Calculated properties

The etch step (*O)SiF3 + HCl(g) → *OH + SiClF3(g) (HCl breaking the last Si-O back bond; once the site has reacted with 2 HF) on amorphous SiO<sub>2</sub> terminated with free OH groups at 1.4 per nm² (initial coordination shell of the reacting Si: 3 F at 1.56, 1.57 and 1.58 Å plus 1 O at 1.59 Å, scissile bond 1.59 Å, supercell area 1.45 nm²) was studied in transition-state theory on r2SCAN+rVV10 (remark: this method missed its lab check on barriers; one patch of a glass that a learned potential made; one site of one small amorphous model; the surface is metastable, as it has a lower form), where its log10 of the rate of crossing the barrier in s⁻¹ (from the gas at 1 Torr, per free site, 25 °C) equals -13.1, its log10 of the rate of crossing the barrier in s⁻¹ (from the gas at 1 Torr, per free site, 250 °C) equals -6.7, its log10 of the rate of crossing the barrier in s⁻¹ (from the gas at 1 Torr, per free site, 600 °C) equals -3.2, its log10 of the rate constant of crossing the barrier in s⁻¹ (from the adsorbed state, 25 °C) equals -9.6, its log10 of the rate constant of crossing the barrier in s⁻¹ (from the adsorbed state, 250 °C) equals -0.5 and its log10 of the rate constant of crossing the barrier in s⁻¹ (from the adsorbed state, 600 °C) equals 4.3. Within transition-state theory on HSE06-D3(BJ)//r2SCAN+rVV10 with a ωB97M-V cluster correction, the reaction N-H* + VCl4 → N-VCl3* + HCl (first ligand exchange) on β-Si3N4(0001) with 6.0 NH2 and 6.0 NH per nm² (1.50 nm² cell) (remark: r2SCAN+rVV10 missed its lab check on barriers; a lower path may exist) is found to have a log10 of the rate of crossing the barrier in s⁻¹ (from the gas at 1 Torr, per free site, 200 °C) of 1.6, a log10 of the rate of crossing the barrier in s⁻¹ (from the gas at 1 Torr, per free site, 300 °C) of 1.4, a log10 of the rate of crossing the barrier in s⁻¹ (from the gas at 1 Torr, per free site, 400 °C) of 1.3, a log10 of the rate constant of crossing the barrier in s⁻¹ (from the adsorbed state, 100 °C) of 0.5, a log10 of the rate constant of crossing the barrier in s⁻¹ (from the adsorbed state, 200 °C) of 3.1 and a log10 of the rate constant of crossing the barrier in s⁻¹ (from the adsorbed state, 300 °C) of 4.8.